Calculations on the V_Te^{0} defect (site 2 of 2) in As1 Te2 Tl1 (R3m) (28-atom cell, from the pure elements) with rev-vdW-DF2 (remark: doubtful: it includes the strain energy of another functional's geometry) yield a ΔEf of 1.89 eV. With DFT (r2SCAN), we obtain for the V_Au^{0} defect (site 3 of 3) in Au4 Ga3 In1 La2 (P-4m2) (30-atom cell, from the pure elements) a ΔEf of 1.56 eV. With PET-MAD-S 1.6 (machine-learned potential), we obtain for the V_Au^{0} defect (site 2 of 2) in Ag1 Au6 Mg1 (P-6m2) (24-atom cell, from the pure elements) a ΔEf of 0.64 eV. Calculations on a neutral Hf vacancy (14-fold site) in Hf6VSb2 (P31m) (27-atom cell, from the pure elements) with r2SCAN+rVV10 yield a ΔEf of 1.01 eV. With DFT-PBEsol, we obtain for the V_Ta^{0} defect in Nb1 Ni1 Ta1 (Fmmm) (36-atom cell, from the pure elements) a ΔEf of 3.36 eV. With DFT-PBEsol, we obtain for the V_Si^{0} defect (site 3 of 3) in Fe8 Mn3 Si5 (Pm-3m) (32-atom cell, from the pure elements) a ΔEf of 3.25 eV. Calculations on the V_Se^{0} defect in N1 S3 Se3 Y8 (R-3m) (30-atom cell, from the pure elements) with DFT-PBEsol yield a ΔEf of 3.93 eV. Calculations on a neutral Pd-on-S antisite in PdPS (P213) (24-atom cell, from the pure elements) with hybrid DFT (HSE06) (remark: doubtful: it includes the strain energy of another functional's geometry) yield a ΔEf of 1.13 eV. Calculations on the F_i^{0} defect in Al1 As1 In3 P3 (Cm) (32-atom cell, from the pure elements) with DFT (r2SCAN) yield a ΔEf of -2.41 eV. With PET-OMat-S (machine-learned potential), we obtain for the N_i^{0} defect in Au4 In1 P10 (R3m) (30-atom cell, from the pure elements) a ΔEf of 1.68 eV. With rVV10, we obtain for a neutral Te vacancy (site 4 of 5) in Pt5SSe4Te5 (P3m1) (45-atom cell, from the pure elements) a ΔEf of 1.24 eV. With LDA+SOC, we obtain for the V_Ba^{0} defect in Ba1 Ca1 Ga2 Zn2 (P-3m1) (24-atom cell, from the pure elements) a ΔEf of 2.99 eV. Calculations on the N_i^{0} defect in Ba3 La1 O4 (C2/m) (32-atom cell, from the pure elements) with OFR2 (remark: doubtful: it includes the strain energy of another functional's geometry) yield a ΔEf of -0.46 eV. Calculations on the V_Hf^{0} defect in Hf2 Ni4 Si4 Ti1 (Immm) (33-atom cell, from the pure elements) with DFT-PBEsol yield a ΔEf of 4.38 eV. Calculations on the V_Mg^{0} defect in Ga5 Mg2 (I4/mmm) (28-atom cell, Mg-rich) with DFT-PBEsol (remark: doubtful) yield a ΔEf of 0.99 eV. With DFT (r2SCAN), we obtain for a neutral O vacancy in Ra2LuSbO6 (Fm-3m) (30-atom cell, from the pure elements) a ΔEf of 4.89 eV. Calculations on the V_Ni^{0} defect (site 1 of 4) in Au3 Ni8 Sc1 (R3m) (36-atom cell, from the pure elements) with DFT-PBEsol yield a ΔEf of 0.79 eV. Calculations on a neutral Pt vacancy (site 2 of 4) in Y2TaPt9 (P4/mmm) (24-atom cell, from the pure elements) with MACE-MPA-0 (machine-learned potential) yield a ΔEf of 1.44 eV. Calculations on a neutral In vacancy in ZrZnInAl (Pmmm) (32-atom cell, from the pure elements) with DFT (LDA) (remark: doubtful: it includes the strain energy of another functional's geometry) yield a ΔEf of 1.74 eV. With vdW-DF-cx, we obtain for the V_O^{0} defect (site 7 of 8) in Mg7 O8 Zn1 (Cm) (32-atom cell, from the pure elements) (remark: doubtful: it includes the strain energy of another functional's geometry) a ΔEf of 6.38 eV. With DFT (r2SCAN), we obtain for the Rh_Ga^{0} defect in Ga1 Rh4 Sc2 Zn1 (P4/mmm) (32-atom cell, from the pure elements) a ΔEf of 3.03 eV. With optPBE-vdW, we obtain for a neutral Hf vacancy (12-fold site) in Hf3Cu6Ga5 (C2/m) (28-atom cell, from the pure elements) (remark: doubtful: it includes the strain energy of another functional's geometry) a ΔEf of 2.40 eV. Calculations on the K_Cs^{0} defect (site 3 of 3) in Ag2 Cs3 K1 Sb2 (Pm) (32-atom cell, from the pure elements) with DFT (r2SCAN) yield a ΔEf of 0.17 eV. Calculations on the Bi_As^{0} defect in As1 Bi1 Pd5 (P4/mmm) (28-atom cell, from the pure elements) with DFT (r2SCAN) yield a ΔEf of 1.45 eV.